Calculated properties

PBEsol predicts that rutile TiO2 with 1 In for Ti and 1 V for Ti in 8 formula units (lowest arrangement found, stress-free, space group P1, the ideal rutile cell's axes a ≤ b) (remark: not checked against measurements; the cell is polar, so this may be a frozen ferroelectric's response; undoped rutile TiO2 comes out much too soft; includes local shifts around the defects) has an ionic polarization from formal charges of 16.4 μC/cm².

LDA gives Zr-substituted rutile TiO₂ (1 Zr_Ti per 8-f.u. cell) (coherent (101) epilayer on SnO₂ substrate, SG P1, ideal rutile crystal axes) (remark: not checked against measurements; for one orientation of the dopants; the cell is polar, so this may be a frozen ferroelectric's response; undoped rutile TiO2 comes out much too soft; includes local shifts around the defects) an ionic polarization from formal charges of 5.7 μC/cm².

PBEsol predicts that KNbO₃ (perovskite) (Amm2 phase, (001) film biaxially strained by +3%, pseudocubic setting with a ≤ b) (remark: not checked against measurements; the cell is polar, so this may be a frozen ferroelectric's response) has an ionic polarization from formal charges of 35.3 μC/cm².

LDA gives perovskite CaTiO3 with 5 Hf for Ti in 8 formula units (one quasi-random cell, stress-free, space group P1, pseudocubic axes a ≤ b ≤ c) (remark: not checked against measurements; the cell is polar, so this may be a frozen ferroelectric's response; includes local shifts around the defects) an ionic polarization from formal charges of 5.2 μC/cm².

LDA predicts that TiO₂ in its rutile form ((111) film at +3% biaxial strain, space group Cc, the ideal rutile cell's axes a ≤ b) (remark: not checked against measurements; functionals disagree on how polar it is; the cell is polar, so this may be a frozen ferroelectric's response; undoped rutile TiO2 comes out much too soft) has an ionic polarization from formal charges of 6.3 μC/cm².

r2SCAN+rVV10 predicts that oxygen-deficient Bi-doped rutile TiO₂ (2 Ti-site Bi and 1 O vacancy in 12 f.u.) (lowest-energy configuration found, zero stress, space group Pm, axes of the ideal rutile cell with a ≤ b) (remark: not checked against measurements; the rutile cell is partly reconstructed; the rutile cell can't hold a distortion that may lower it; functionals disagree on whether it's polar; the cell is polar, so this may be a frozen ferroelectric's response; its symmetry isn't settled; undoped rutile TiO2 comes out much too soft; includes local shifts around the defects) has an ionic polarization from formal charges of 17.9 μC/cm².

r2SCAN+rVV10 predicts that Y-doped rutile TiO₂ with 1 Y replacing Ti and 1 interstitial H per 8 formula units (lowest-energy arrangement identified, zero stress, space group P1, ideal rutile cell setting with a ≤ b) (remark: not checked against measurements; the cell is polar, so this may be a frozen ferroelectric's response; undoped rutile TiO2 comes out much too soft; includes local shifts around the defects) has an ionic polarization from formal charges of 16.5 μC/cm².

PBEsol gives (Gd + F)-doped rutile TiO₂ (8-f.u. cell, 1 Ti replaced with Gd, 1 O replaced with F) (lowest-energy arrangement identified, zero stress, space group P1, ideal rutile cell setting with a ≤ b) (remark: not checked against measurements; the cell is polar, so this may be a frozen ferroelectric's response; undoped rutile TiO2 comes out much too soft; includes local shifts around the defects) an ionic polarization from formal charges of 5.8 μC/cm².

r2SCAN+rVV10 gives BiScO₃ (perovskite) (R3c, stress-free, axes apc ≤ bpc ≤ cpc) (remark: not checked against measurements; the cell is polar, so this may be a frozen ferroelectric's response) an ionic polarization from formal charges of 73.3 μC/cm².

PBEsol predicts that perovskite SrTiO₃ with 1 Ti replaced by Zr in a supercell of 4 formula units ((001)-oriented film under -1% biaxial strain, space group P1, pseudocubic setting with a ≤ b) (remark: not checked against measurements; for one orientation of the dopants; the cell is polar, so this may be a frozen ferroelectric's response; its symmetry isn't settled; omits the quantum motion that keeps real SrTiO3 non-polar; includes local shifts around the defects) has an ionic polarization from formal charges of 12.1 μC/cm².

r2SCAN+rVV10 gives TiO₂ in its rutile form ((110) film strained 25% of the way to the lattice of SnO2, space group Imma, the ideal rutile cell's axes a ≤ b) (remark: not checked against measurements; functionals disagree on whether it's polar; its symmetry isn't settled; undoped rutile TiO2 comes out much too soft) an ionic polarization from formal charges of 0.0 μC/cm².

r2SCAN+rVV10 predicts that perovskite SrTiO3 with 1 In for Ti and 1 Nb for Ti in 4 formula units (lowest arrangement found, stress-free, space group P1, pseudocubic axes a ≤ b ≤ c) (remark: not checked against measurements; functionals disagree on how polar it is; the cell is polar, so this may be a frozen ferroelectric's response; omits the quantum motion that keeps real SrTiO3 non-polar; includes local shifts around the defects) has an ionic polarization from formal charges of 10.4 μC/cm².

PBEsol predicts that perovskite SrTiO3 with 4 Ca for Sr in 8 formula units (one quasi-random cell, (110) film at +2% biaxial strain, space group P1, pseudocubic axes a ≤ b) (remark: not checked against measurements; the perovskite cell's tilts and polarity may come from its cation order; for one orientation of the dopants; the cell is polar, so this may be a frozen ferroelectric's response; omits the quantum motion that keeps real SrTiO3 non-polar; includes local shifts around the defects) has an ionic polarization from formal charges of 33.1 μC/cm².

LDA predicts that anatase TiO2 with 1 Zr for Ti in 8 formula units ((101) film at +2% biaxial strain, space group P1, the ideal anatase cell's axes) (remark: not checked against measurements; the cell is polar, so this may be a frozen ferroelectric's response; includes local shifts around the defects) has an ionic polarization from formal charges of 1.6 μC/cm².

LDA gives perovskite SrTiO3 with 1 La for Sr and 1 Li for Sr in 4 formula units (lowest arrangement found, stress-free, space group Cm, pseudocubic axes a ≤ b ≤ c) (remark: not checked against measurements; the cell is polar, so this may be a frozen ferroelectric's response; omits the quantum motion that keeps real SrTiO3 non-polar; includes local shifts around the defects) an ionic polarization from formal charges of 31.3 μC/cm².

r2SCAN+rVV10 gives anatase TiO₂ co-doped with 1 Gd and 1 Ta on Ti sites per 8 formula units (lowest-energy configuration found, zero stress, space group P1, axes of the ideal anatase cell with a ≤ b) (remark: not checked against measurements; the cell is polar, so this may be a frozen ferroelectric's response; includes local shifts around the defects) an ionic polarization from formal charges of 5.4 μC/cm².